According to GGA-PBEsol, the (010) surface of Pb2SeTe (Pmc21) (15.0 Å film) has a valence band maximum below the vacuum level of 3.71 eV. At the HSE level, the ordered Sc0.5Ga0.5N (11-20) surface (P3m1) (slab thickness = 8.4 Å) shows a valence band maximum below the vacuum level of 5.00 eV.